Calculated properties

TaO2 in I41/amd, (110) surface, 7.1 Å film
functional: rev-vdW-DF2
remark: doubtful
WF: 4.0 eV

Co4NiSi10 in C2/m, #12, Ge at the Si position (site 4 of 5), 1 in 30
functional: GGA-PBE
lattice constant a: 6.575 Å
b lattice parameter: 3.801 Å
c-axis length: 15.72 Å
average nearest-neighbor distance at the 4-coordinate dopant site: 2.369 Å
volumetric strain based on volume per atom: 0.559 %